First-principles data

- Ba2AuTe2F2 (P-4m2): r2SCAN+rVV10 phonon cut-off frequency ν_max 254 cm⁻¹, average phonon wavenumber 124 cm⁻¹, θD (from mean phonon frequency) 238 K, width of the largest phonon bandgap 27 cm⁻¹, zero-point energy correction 23.0 meV per atom, specific isochoric heat capacity cv at T = 298 K 0.220 J g⁻¹ K⁻¹
- Y4N2Te2S (C2/m): r2SCAN phonon cut-off frequency ν_max 670 cm⁻¹, highest zone-centre LO frequency 670 cm⁻¹, average phonon wavenumber 221 cm⁻¹, θD (from mean phonon frequency) 424 K, width of the largest phonon bandgap 53 cm⁻¹, zero-point energy correction 41.1 meV per atom
- MgNiF4 (I4_1md): r2SCAN+U phonon cut-off frequency ν_max 583 cm⁻¹, highest zone-centre LO frequency 583 cm⁻¹, average phonon wavenumber 308 cm⁻¹, θD (from mean phonon frequency) 592 K, width of the largest phonon bandgap 0 cm⁻¹, zero-point energy correction 57.4 meV per atom
- BiAuO3 (Pnma): r2SCAN+rVV10 phonon cut-off frequency ν_max 655 cm⁻¹, highest zone-centre LO frequency 655 cm⁻¹, average phonon wavenumber 302 cm⁻¹, θD (from mean phonon frequency) 580 K, width of the largest phonon bandgap 27 cm⁻¹, zero-point energy correction 56.2 meV per atom
- Gd2MoO3(SeO3)3 (P-1): r2SCAN phonon cut-off frequency ν_max 957 cm⁻¹, highest zone-centre LO frequency 957 cm⁻¹, average phonon wavenumber 365 cm⁻¹, θD (from mean phonon frequency) 699 K, width of the largest phonon bandgap 34 cm⁻¹, zero-point energy correction 67.8 meV per atom
- SrMnGe2O6 (C2/c): r2SCAN+U phonon cut-off frequency ν_max 878 cm⁻¹, highest zone-centre LO frequency 854 cm⁻¹, average phonon wavenumber 360 cm⁻¹, θD (from mean phonon frequency) 691 K, width of the largest phonon bandgap 157 cm⁻¹, zero-point energy correction 67.0 meV per atom
- SrSc(BO3)2 (R-3): r2SCAN (remark: may be too low, without LO-TO splitting) phonon cut-off frequency ν_max 1242 cm⁻¹
- SmCdGa (P-62m): r2SCAN phonon cut-off frequency ν_max 181 cm⁻¹, average phonon wavenumber 114 cm⁻¹, θD (from mean phonon frequency) 218 K, width of the largest phonon bandgap 0 cm⁻¹, zero-point energy correction 21.2 meV per atom, specific isochoric heat capacity cv at T = 298 K 0.219 J g⁻¹ K⁻¹